Computed values

Crystal  Symmetry  Theory  Result
ZrWN2O2  Pc  DFT-PBE  lowest optical phonon at the zone centre (negative if imaginary) 115.5 cm⁻¹; mean electronic relative permittivity 10.15
Zr5C2N3  C2/m  DFT-PBEsol  lowest optical phonon at the zone centre (negative if imaginary) 179.9 cm⁻¹
ordered Mg0.5Zn0.5Se  P3m1  DFT-PBEsol  lowest optical phonon at the zone centre (negative if imaginary) 50.08 cm⁻¹; mean electronic relative permittivity 5.978
AuCuAl4  I422  PET-OMAD-S (machine-learned potential)  lowest optical phonon at the zone centre (negative if imaginary) 79.03 cm⁻¹
FeCoNi  P3m1  DFT-PBEsol  lowest optical phonon at the zone centre (negative if imaginary) 98.74 cm⁻¹
Ga2AlP2As  P3m1  PET-MAD-S 1.6 (machine-learned potential)  lowest optical phonon at the zone centre (negative if imaginary) 66.88 cm⁻¹
ordered AlP0.2As0.8  R3m  DFT-PBE  lowest optical phonon at the zone centre (negative if imaginary) 52.86 cm⁻¹
Li2GaAlO4  C2/m  DFT-PBE  lowest optical phonon at the zone centre (negative if imaginary) 204.2 cm⁻¹; mean electronic relative permittivity 3.420
ordered NiGe0.5Si0.5  Pmn21  SevenNet-0 (machine-learned potential)  lowest optical phonon at the zone centre (negative if imaginary) 91.53 cm⁻¹
WMoGe2Si2  Amm2  PET-OMat-S (machine-learned potential)  lowest optical phonon at the zone centre (negative if imaginary) 140.5 cm⁻¹
TaWMo2  Cmm2  DFT-r2SCAN  lowest optical phonon at the zone centre (negative if imaginary) 102.2 cm⁻¹
ordered PtGe0.5Si0.5  Pmc21  PET-OMAD-S (machine-learned potential)  lowest optical phonon at the zone centre (negative if imaginary) 11.64 cm⁻¹